Simulation summary

amorphous HfO2 with 6.7 F per nm², surface Hf atom (bonded to 5 O, and to F of the adsorbate; 4.0 Å below the adsorbate-free surface's top heavy atom) beside reacted XeF2 (split into Xe (with no bond to the surface) and 2 × F (on Hf)), coverage 0.84 per nm² | HSE06 ΔSCF on r2SCAN+rVV10 geometries (remark: its lab check passed, but had no case like this; one small patch, and a learned potential made the glass; the surface is metastable, as it has a lower form; its calibration, in a metal, may not carry over; other products may be lower; less sure for a transition metal in a compound) | Hf 4f7/2 BE (vs. E_vac of the adsorbate-free surface, one-point calibration to experiment) 22.31 eV
molybdenite (molybdenum disulfide) (space group P63/mmc), C–F defect pair (C_S–F_S), 2H polytype, at the measured lattice, charge 0, C3v symmetry, local vibrational mode: the highest of 2 | HSE06 | harmonic vibrational wavenumber 647 cm^-1
amorphous oxide of Ga and Zn in the atomic ratio 1:5, O atom (bonded to 2 Ga and 2 Zn; 3.21 Å from the defect) at interstitial H (charge -1; as H on metal; nearest metals Zn at 1.6 Å, Zn at 1.7 Å, Zn at 2.5 Å, Zn at 3.0 Å and Ga at 3.0 Å) | r2SCAN (remark: not checked against measurements; a learned potential made the glass; usually not the lowest form at this charge; includes a lasting rearrangement of the glass; without the cell's charged background, about 0.2 eV higher per unit of positive charge; with the core hole its sign may differ) | O 1s binding energy shift in the initial-state approximation, relative to the O mean in the pristine film -0.37 eV | initial-state chemical shift of the O 1s XPS binding energy from the same atom's defect-free value -0.05 eV
reaction Ir(EtCp)(cod)* + O* → Ir(cyclo[C(CH2CH2)CHCHCHCH])(cod)* + OH* on Ir(100), cod: 1,5-cyclooctadiene | r2SCAN+rVV10//rev-vdW-DF2 (remark: the same calculation in rev-vdW-DF2 missed its lab check; a lower path, on which other bonds change too, may exist) | activation barrier with respect to the separately adsorbed reactants 0.84 eV
amorphous In-Ga oxide (In:Ga = 1:2), O atom (bonded to 3 Ga; 3.20 Å from the defect) at interstitial H (charge -1; as a hydroxyl; nearest metals Ga at 2.5 Å, Ga at 2.5 Å, Ga at 2.5 Å, Ga at 2.6 Å and In at 2.8 Å) | r2SCAN (remark: such values missed their lab check; a learned potential made the glass; metals trap two of the electrons, and in HSE06 such forms are almost never as stable as charge +1; includes a lasting rearrangement of the glass) | ¹⁷O QCC (C_Q) 7.05 MHz | asymmetry parameter of the nuclear quadrupole interaction 0.45
4H-SiC (space group P63mc), O on C's site next to Sc on Si's site, in its lowest form at each charge | r2SCAN (remark: not checked against measurements) | ε(0/-) − E_v 2.22 eV | pressure coefficient of the energy separation from the VBM up to the (0/-1) level 8 meV/GPa | pressure derivative of the (0/-1) level depth below the conduction-band minimum -6 meV/GPa
TaC (space group Fm-3m), Ir migration by the vacancy mechanism, on Ta's site, paired with a vacancy of Ta | RPBE on r2SCAN geometries (remark: not checked against measurements; activation energies built on it missed their lab check) | migration energy for three-dimensional diffusion 4.46 eV | E_saddle,max (solute hops) − E_min (solute–vacancy pair) 2.19 eV
near-interface V_Ga at the Al2O3/In0.5Ga0.5As(001) interface, As-terminated, distance 2.4 Å into In0.5Ga0.5As from interface 2, As-terminated (001) lower face of In0.5Ga0.5As meeting Al2O3, site coordinated by 4 As | HSE06 (remark: one site in one model; the defect moves or rebonds away from this site) | net spin polarization N↑ − N↓ in charge state +2 1 μ_B | shortest As-As distance across the vacancy in charge state +2 2.42 Å | Hirshfeld spin on the main spin-bearing atom, As, q = +2 0.47 μ_B